Computed values

amorphous Ga-Zn oxide (Ga:Zn = 1:1), H atom (neighbours Ga at 1.59 Å (which has 2 O), Ga at 1.86 Å (4 O); nearest O at 2.41 and 2.47 Å) at an O vacancy with one H 2.4 Å away (charge -1; as H on metal; the missing O was bonded to 1 Ga and 2 Zn; the metals nearest to the vacant site are Ga at 1.4 Å, Zn at 1.6 Å, Zn at 1.7 Å, Ga at 3.3 Å and Ga at 3.4 Å) by DFT-r2SCAN (remark: such values missed their lab check, which had only other elements; a learned potential made the glass; metals trap two of the electrons) -> C_Q(²H) 0.078 MHz, EFG asymmetry parameter η 0.30
amorphous 2:3:1 indium-gallium-zinc oxide, H atom (of a hydroxyl; nearest O at 0.993 and 1.61 Å; its O has Ga at 1.87 Å (which has 4 O), Ga at 2.26 Å (5 O), In at 2.32 Å (6 O)) at interstitial H (charge +1; as a hydroxyl; nearest metals Zn at 2.3 Å, Zn at 2.4 Å, Ga at 2.4 Å, Ga at 2.5 Å and In at 3.0 Å) by HSE06 on r2SCAN geometries (remark: such values missed their lab check, which had only other elements; a learned potential made the glass) -> C_Q(²H) 0.200 MHz, EFG asymmetry parameter η 0.06
amorphous In-Ga oxide (In:Ga = 2:1), H atom (neighbours In at 1.78 Å (which has 5 O), In at 1.93 Å (4 O); nearest O at 2.48 and 2.51 Å) at interstitial H (charge -1; as H on metal; nearest metals In at 1.8 Å, In at 1.9 Å, In at 2.9 Å, In at 3.0 Å and Ga at 3.7 Å) by DFT-r2SCAN (remark: such values missed their lab check, which had only other elements; a learned potential made the glass; usually not the lowest form at this charge) -> C_Q(²H) 0.069 MHz, EFG asymmetry parameter η 0.30
amorphous 1:4:1 indium-gallium-zinc oxide, H atom (of a hydroxyl; nearest O at 0.964 and 2.33 Å; its O has Ga at 1.87 Å (which has 5 O), Ga at 1.98 Å (5 O)) at interstitial H (charge +1; as a hydroxyl; nearest metals Ga at 2.5 Å, Ga at 2.5 Å, Ga at 2.8 Å, Ga at 2.8 Å and In at 3.0 Å) by HSE06 on r2SCAN geometries (remark: such values missed their lab check, which had only other elements; a learned potential made the glass) -> C_Q(²H) 0.305 MHz, EFG asymmetry parameter η 0.04